{"compound": "IrSc2Mg", "space_group": "Fm-3m, cubic", "method": "AM05+SOC", "density of states within about 0.2 eV of the Fermi level [states/eV per atom]": 0.768, "mean Fermi velocity [10⁵ m/s]": 2.684}
{"compound": "Sb4Se4TeS", "space_group": "P2/m, monoclinic", "method": "r2SCAN+rVV10", "volume [Å³/atom]": 27.6}
{"compound": "Ir6CoFe2", "space_group": "P-31m, trigonal", "method": "DFT-LDA", "density of states within about 0.2 eV of the Fermi level [states/eV per atom]": 1.181, "spin polarisation near the Fermi level [%]": -0.34, "largest spin moment on one atom [μB]": 1.978}
{"compound": "Ag4Mg2CaSr5", "space_group": "I4/mmm, tetragonal", "method": "r2SCAN meta-GGA", "bulk modulus [GPa]": 27}
{"compound": "indium trichloride (InCl3)", "space_group": "C2/m, monoclinic", "method": "HLE16", "computed band gap [eV]": 4.30}
{"compound": "PdRb2AsP", "space_group": "P2_1/m, monoclinic", "system": "-1.2% biaxial strain parallel to (001)", "method": "PET-MAD-S 1.6 (machine-learned potential)", "volume [Å³/atom]": 29.5}
{"compound": "HgPbSe2", "space_group": "P3m1, trigonal", "method": "HSE06 hybrid DFT", "computed band gap [eV]": 0.83}
{"compound": "SrPdRhGe2", "space_group": "I-4m2", "system": "on the lattice of CaPdRhGe2", "method": "DFT (PBEsol)", "resistivity times mean free path, ρλ (along c) [10⁻¹⁶ Ω m²]": 15.46}
{"compound": "Ti2CdC", "space_group": "R3m, rhombohedral", "method": "PET-OMat-S (machine-learned potential)", "bulk modulus [GPa]": 112}
{"compound": "HgKRbSe", "space_group": "I-4m2, tetragonal", "method": "r2SCAN+D4", "mean electronic relative permittivity": 5.531, "long-wavelength refractive index (mean over directions)": 2.352, "birefringence (extraordinary less ordinary index)": -0.001}
{"compound": "ordered ZnS0.8Te0.2", "space_group": "R3m, rhombohedral", "system": "pressurized to 1.5 GPa", "method": "M06", "computed smallest direct gap [eV]": 1.708}
{"compound": "BiLi4K2As", "space_group": "Pmm2, orthorhombic", "method": "r2SCAN meta-GGA", "formation energy [eV/atom]": -0.65}
{"compound": "TiLuSbO6", "space_group": "P312, trigonal", "method": "HISS", "computed band gap [eV]": 5.44}
{"compound": "ordered InSe0.5S0.5", "space_group": "P3m1, trigonal", "method": "rVV10", "remark": "without LO-TO splitting", "highest zone-center phonon frequency [cm-1]": 260}
{"compound": "InCuAuZr", "space_group": "F-43m, cubic", "system": "fixed ZrIrCuIn cell", "method": "HSE06 hybrid DFT", "density of states within about 0.2 eV of the Fermi level [states/eV per atom]": 0.299, "mean Fermi velocity [10⁵ m/s]": 7.711}
{"compound": "MgBaOS", "space_group": "P6_3mc, hexagonal", "method": "PBEsol+U", "volume [Å³/atom]": 22.0}